{"compound": "AuNi2La2", "space_group": "Cmmm", "system": "(110)-oriented surface, film thickness 11.3 Å", "method": "DFT (PBEsol)", "γ_surf [J/m^2]": 1.27}
{"compound": "W3V3Ge2", "space_group": "R32", "system": "(10-10)-oriented surface, film thickness 5.9 Å", "method": "PET-OMat-S (machine-learned potential)", "γ_surf [J/m^2]": 2.44}
{"compound": "Ca2AuGa", "space_group": "Amm2", "system": "(010) surface, 8.2 Å film", "method": "r²SCAN+D3(BJ)-ATM+SOC", "remark": "doubtful: it includes the strain energy of another functional's geometry", "γ_surf [J/m^2]": 0.89}
{"compound": "SnCo2Zr2", "space_group": "Cmmm", "system": "(100)-oriented surface, film thickness 7.8 Å", "method": "DFT (LDA)", "remark": "doubtful: it includes the strain energy of another functional's geometry", "γ_surf [J/m^2]": 2.00}